With DFT (LDA), we obtain for monoclinic CaAgAsS4 [C2] (remark: doubtful: it includes the strain energy of another functional's geometry) a ΔE relative to the I-4 ordered structure (100% unlike pairs) of -38.33 meV per atom.